Q: What does r2SCAN+rVV10 on rescaled PBEsol geometries give for decohesion at a (0001) layer of zirconium atoms substituting for cobalt in Co (space group P63/mmc) (Zr areal density 4.78 nm⁻², i.e. 1 per 4 in-plane primitive cells, uncharged cell, interlayer spacing 1.98 Å at the cut) (remark: not checked against measurements)?
A: The change in unrelaxed cleavage energy per Zr atom with respect to the pristine crystal is -0.42 eV, the ideal cleavage strength (rigid separation, estimated at the opening where the PBEsol stress peaks) is 32.0 GPa and the relative change in peak traction with respect to the pure crystal, estimated at the PBEsol peak opening is -13.0 %.